TbAl (Pbcm): calculated and measured properties

Density
- calculated, r2SCAN: 6.59 g/cm³
- expt.: 6.621 g/cm³ (X-ray density)